First-principles data

Tl2Mn3Se6 [C2/m] by r²SCAN => largest atomic moment 3.82 μB, magnetisation 0.47 T, size of the spin polarisation at Fermi level 92 %, lead of parallel spins over the best other order 71 meV per magnetic atom
LaMnC [P42/mmc] by GGA-PBE => volume 18.7 Å³/atom
cubic Ni₃SiC [Pm-3m] by r²SCAN => formation energy 0.11 eV/atom
tetragonal Mg₄ReN₅ [I4] by GGA-PBEsol => density 5.77 g/cm³
cubic Zr₈Co₉Sb₈ [F-43m] by r²SCAN => formation energy -0.66 eV/atom
triclinic Sc₂(SO₃)(SO₄)₂ [P-1] by r²SCAN => formation energy -2.21 eV/atom
NaCrVF6 [P-31c] by GGA-PBE => largest atomic moment 2.71 μB, magnetisation 0.63 T, lead of parallel spins over the best other order 20 meV per magnetic atom
hexagonal Ta₃ReS₆ [P6₃22] by r²SCAN => density 8.86 g/cm³, cohesive energy 5.98 eV/atom, states at Fermi level 0.026 per eV per atom
NiTa2SeS4 [Cmcm] by r²SCAN+rVV10 => volume 20.1 Å³/atom
monoclinic IrSBr [C2/m] by r²SCAN+rVV10 => density 7.91 g/cm³, energy above competing phases 75 meV/atom, cohesive energy 4.44 eV/atom
orthorhombic BaAgAuTe₂ [Pnma] by r²SCAN+rVV10 => bulk modulus 44 GPa
Co2NiB3 [P21/m] by r²SCAN => density 7.54 g/cm³, energy above competing phases -7 meV/atom, cohesive energy 5.73 eV/atom, states at Fermi level 0.24 per eV per atom